Calculated properties

Within HSE06, N on O's site next to N on O's site in monoclinic ZrO2 (P21/c) (charge +1, spin 1/2, on the O site with 3 Zr at a mean 2.09 Å and the O site with 3 Zr at a mean 2.09 Å, about C1 symmetry, nucleus: Zr with 6 O at 2.06 to 2.29 Å and 1 N at 2.21 Å, 2.21 Å from the atom with the most spin) (remark: the isotropic part is numerically unsure by about 3 MHz; the isotropic part lacks core polarization) is found to have an a_iso(⁹¹Zr) of 4.83 MHz.
Si on C's site near the interface of nitrided SiO2 on the polar faces of 4H-SiC (0.4 Å into the 4H-SiC from interface 2, the C face, (000-1), of 4H-SiC against nitrided SiO2, at a site bonded to 1 O + 3 Si) was studied in HSE06 (remark: one site in one model; includes a wider rearrangement of the stack; not converged with the cell's size; this method missed its lab check), where its effective correlation energy U_eff at charge state +1 equals 0.30 eV.
An ordered monolayer of the phosphonic acid C11H26NO3P (R-PO(OH)2 → RPO3H* + ½ H2, R = 11-aminoundecyl) on bare Al(111) (4.15 molecules per nm², 2 per cell) was studied in rev-vdW-DF2 (remark: this kind of calculation missed its lab check; such changes were mostly too negative; a thicker slab binds a little more weakly), where its ΔWF upon coating equals -2.12 eV.
one Si atom on free-standing monolayer h-BN with a 21.8° tilt boundary of pentagons and heptagons, with B-B bonds (the relaxed defect's two sides differ, and one is called the upper) was studied in rev-vdW-DF2 on r²SCAN+rVV10 geometries (remark: r2SCAN+rVV10 missed the one such barrier measured; bonds of the sheet break open; the atom probably desorbs more easily than it passes; partly strain, at r2SCAN+rVV10's lattice constant), where its ΔE‡ for passage from above, landing-site reference equals 2.11 eV and its ΔE‡ for passage from below, landing-site reference equals 2.01 eV.
Within r2SCAN, As on the Al sublattice at the As-terminated core of the 60° perfect dislocation in AlAs (F-43m, No. 216) (Burgers vector 1/2⟨110⟩, line along ⟨110⟩, glide plane (111), core structure: glide set, with a 5/7 ring and a single period, one defect per 16.1 Å of line) (remark: this method missed its lab check in Si; includes the potential of a charged line, which depends on the cell) is found to have an E_b to the dislocation (E_b > 0 attractive), E_F − E_VBM = 0.41 eV of 1.16 eV and an E_b to the dislocation (E_b > 0 attractive), E_F − E_VBM = 1.35 eV of 0.84 eV.
Within LDA on PBEsol geometries, randomly placed Cu atoms on Al sites in Al3Sc (Pm-3m) (5.8 per 100 lattice sites, or 8% of the Al sites) is found to have a density of states at the Fermi level of 0.33 states/(eV atom).
gaseous SnH2(OH) (name: dihydrido(hydroxo)tin) was studied in binary-encounter-Bethe (BEB) theory on G0W0 levels//ωB97X-D3(BJ) (remark: not checked against measurements), where its total electron-impact ionization cross section at 70 eV equals 6.98 Å², its total electron-impact ionization cross section at 100 eV equals 6.67 Å², its total electron-impact ionization cross section at 200 eV equals 5.17 Å², its total electron-impact ionization cross section at 500 eV equals 2.99 Å² and its total electron-impact ionization cross section at 1000 eV equals 1.80 Å².
Within r²SCAN ΔSCF on r²SCAN+rVV10 geometries, a surface N atom (bonded to H and Si, and to Si of the adsorbate; accepting an H bond from N, donating an H bond to N; level with the adsorbate-free surface's top heavy atom) beside the adsorbed product of the step N-SiH(NMe2)2* + H → N-SiH(NMe2)(NMeCH2)* + H2 (earlier: SiH(NMe2)3 binds at N-H and loses NMe2 as HNMe2) on β-Si₃N₄ (0001) with surface densities of 6.0 nm⁻² for NH₂ and 6.0 nm⁻² for NH (surface coverage 0.67 nm⁻²) (remark: its lab check passed, but had no case like this; the product may have lower forms) is found to have a BE(N 1s) relative to E_vac of the surface prior to adsorption (single-line experimental calibration) of 401.26 eV, a ΔBE(N 1s) vs. the substrate peak of 0.84 eV, a N 1s initial-state shift vs. the substrate line of 0.47 eV and a ΔBE_final(N 1s) vs. substrate peak of 0.37 eV.